Task: estimate the r2SCAN result for Hf2Rh5GaB2 (space group P4/mbm).
Answer: unscreened Drude plasma energy 4.02 eV, minimum unscreened plasma energy over polarizations 2.04 eV, lowest plasmon excitation energy 14.62 eV, solar absorptance αs (opaque) 47 %, visible light transmission (VLT) through a 10 nm film 24 % and energy width ΔE of the hyperbolic window 0.00 eV

Q: What does r2SCAN give for cubic La6CoRuIn2 (space group Fm-3m)?
A: The unscreened Drude plasma energy is 3.58 eV, the lowest plasmon excitation energy is 10.35 eV, the plasmonic FOM (−Re ε/Im ε) at 633 nm is 0.16, the solar absorptance αs (opaque) is 41 %, the visible light transmission (VLT) through a 10 nm film is 27 % and the avg. Im ε_inter for λ from 800 to 2500 nm is 41.

Task: estimate the r2SCAN result for hexagonal V2AsN (space group P6_3/mmc).
Answer: unscreened Drude plasma energy 2.64 eV, minimum unscreened plasma energy over polarizations 2.58 eV, lowest plasmon excitation energy 18.87 eV, solar absorptance αs (opaque) 42 %, visible light transmission (VLT) through a 10 nm film 19 % and energy width ΔE of the hyperbolic window 0.00 eV

Task: estimate the r2SCAN result for orthorhombic ScPtZn4 (space group Pmma).
Answer: unscreened Drude plasma energy 4.76 eV, minimum unscreened plasma energy over polarizations 4.19 eV, lowest plasmon excitation energy 12.42 eV, plasmonic FOM (−Re ε/Im ε) at 633 nm 0.22, solar absorptance αs (opaque) 37 % and visible light transmission (VLT) through a 10 nm film 25 %

Q: What does r2SCAN give for tetragonal Sr2CuGa3Al4 (space group P-4m2)?
A: The unscreened Drude plasma energy is 4.23 eV, the minimum unscreened plasma energy over polarizations is 2.24 eV, the lowest plasmon excitation energy is 13.07 eV, the solar absorptance αs (opaque) is 42 %, the visible light transmission (VLT) through a 10 nm film is 18 % and the energy width ΔE of the hyperbolic window is 0.00 eV.

Q: What does r2SCAN give for orthorhombic NbRhPt3 (space group Cmcm)?
A: The unscreened Drude plasma energy is 3.47 eV, the minimum unscreened plasma energy over polarizations is 2.93 eV, the solar absorptance αs (opaque) is 35 %, the visible light transmission (VLT) through a 10 nm film is 10 %, the energy width ΔE of the hyperbolic window is 0.00 eV and the avg. Im ε_inter for λ from 800 to 2500 nm is 55.

Task: estimate the r2SCAN result for Sc2RuZn3 (space group R-3m).
Answer: unscreened Drude plasma energy 4.58 eV, minimum unscreened plasma energy over polarizations 3.92 eV, lowest plasmon excitation energy 14.48 eV, solar absorptance αs (opaque) 40 %, visible light transmission (VLT) through a 10 nm film 21 % and energy width ΔE of the hyperbolic window 0.00 eV

Q: What does r2SCAN give for tetragonal La2Ni3RuGe4 (space group P-4m2)?
A: The unscreened Drude plasma energy is 3.57 eV, the minimum unscreened plasma energy over polarizations is 1.58 eV, the lowest plasmon excitation energy is 15.49 eV, the solar absorptance αs (opaque) is 45 %, the visible light transmission (VLT) through a 10 nm film is 28 % and the energy width ΔE of the hyperbolic window is 0.00 eV.

Q: What does r2SCAN give for tetragonal MgAg4Ga (space group P4/mmm)?
A: The unscreened Drude plasma energy is 7.80 eV, the lowest plasmon excitation energy is 9.07 eV, the plasmonic FOM (−Re ε/Im ε) at 633 nm is 0.95, the solar absorptance αs (opaque) is 18 %, the visible light transmission (VLT) through a 10 nm film is 26 % and the energy width ΔE of the hyperbolic window is 0.00 eV.

Task: estimate the r2SCAN result for orthorhombic Sc2Pd5Cu (space group Pbam).
Answer: unscreened Drude plasma energy 4.14 eV, lowest plasmon excitation energy 9.51 eV, solar absorptance αs (opaque) 45 %, visible light transmission (VLT) through a 10 nm film 10 %, energy width ΔE of the hyperbolic window 0.00 eV and avg. Im ε_inter for λ from 800 to 2500 nm 7.2

Task: estimate the r2SCAN result for Ba2Zn2Sn3 (space group Cmcm).
Answer: unscreened Drude plasma energy 2.30 eV, minimum unscreened plasma energy over polarizations 1.78 eV, lowest plasmon excitation energy 10.98 eV, plasmonic FOM (−Re ε/Im ε) at 633 nm 0.02, solar absorptance αs (opaque) 45 % and visible light transmission (VLT) through a 10 nm film 20 %

Task: estimate the r2SCAN result for orthorhombic Sr3MgZn (space group Cmcm).
Answer: unscreened Drude plasma energy 3.38 eV, minimum unscreened plasma energy over polarizations 2.87 eV, lowest plasmon excitation energy 8.65 eV, plasmonic FOM (−Re ε/Im ε) at 633 nm 1.2, solar absorptance αs (opaque) 34 % and visible light transmission (VLT) through a 10 nm film 53 %

Task: estimate the r2SCAN result for hexagonal La6NiAl2 (space group P-62m).
Answer: unscreened Drude plasma energy 2.34 eV, minimum unscreened plasma energy over polarizations 1.89 eV, lowest plasmon excitation energy 11.45 eV, plasmonic FOM (−Re ε/Im ε) at 633 nm 0.63, solar absorptance αs (opaque) 32 % and visible light transmission (VLT) through a 10 nm film 23 %

Q: What does r2SCAN give for tetragonal Nb2Ni9Al (space group P4/mmm)?
A: The unscreened Drude plasma energy is 2.31 eV, the minimum unscreened plasma energy over polarizations is 1.80 eV, the lowest plasmon excitation energy is 16.40 eV, the solar absorptance αs (opaque) is 37 %, the visible light transmission (VLT) through a 10 nm film is 11 % and the energy width ΔE of the hyperbolic window is 0.00 eV.

Q: What does r2SCAN give for tetragonal Zr6RuZn (space group I4/mmm)?
A: The unscreened Drude plasma energy is 3.12 eV, the minimum unscreened plasma energy over polarizations is 2.62 eV, the lowest plasmon excitation energy is 9.95 eV, the plasmonic FOM (−Re ε/Im ε) at 633 nm is 0.19, the solar absorptance αs (opaque) is 37 % and the visible light transmission (VLT) through a 10 nm film is 20 %.

Task: estimate the r2SCAN result for tetragonal Ca2PdGa12 (space group P4/mmm).
Answer: unscreened Drude plasma energy 5.10 eV, minimum unscreened plasma energy over polarizations 2.35 eV, lowest plasmon excitation energy 13.87 eV, solar absorptance αs (opaque) 36 %, visible light transmission (VLT) through a 10 nm film 15 % and energy width ΔE of the hyperbolic window 0.00 eV